DFT results

formula, symmetry, case, functional, remark, result, experiment
Sc3NbN4, "Pm-3m, no. 221", -, DFT-PBE, -, energy of formation -1.84 eV/atom, -
γ-germanium(IV) nitride, -, uniaxial strain ∥ [110]: -1%, DFT (LDA), -, computed band gap 1.86 eV, -
GeBiSbTe4, "P2/m, no. 10", -, PET-OMat-S (machine-learned potential), -, energy of formation 0.00 eV/atom, -
Li3As (lithium arsenide), "Fm-3m, no. 225", -, DFT-PBE, -, computed band gap 1.17 eV, -
SnMoSe4, "P-3m1, no. 164", -, rev-vdW-DF2, doubtful: it includes the strain energy of another functional's geometry, energy of formation -0.22 eV/atom, -
BaCaSn2O6, "P4/mmm, no. 123", -, PBE0@PBE, -, computed band gap 3.20 eV, -
ScInO3, "C2/m, no. 12", -, DFT-PBEsol, -, hole mass (harmonic mean over directions) 2.711 m_e, -
In2ZnSnO4, "P-3m1, no. 164", -, DFT-PBE, -, volume 16.8 Å³/atom, -
MoReS3Se, "P3m1, no. 156", +1.5% (0001) biaxial strain, rev-vdW-DF2, -, computed band gap 0.00 eV, -
GeSe, -, sheet, DFT-PBEsol, -, lowest optical phonon at the zone centre (negative if imaginary) 70.47 cm⁻¹, -
AlAs (aluminum arsenide), -, -, DFT-PBEsol, -, energy of formation -0.44 eV/atom, "formation enthalpy = -27.8 kcal/mol, or -0.603 eV/atom (298 K)"
AsTe, "P63/mmc, no. 194", initialized in the NiAs-type phase, DFT (r2SCAN), -, density 6.500 g/cm³; mean distance to the nearest neighbour 2.970 Å; lattice constant a 3.997 Å; lattice constant c 7.477 Å; shortest distance from Te to another atom 2.970 Å, -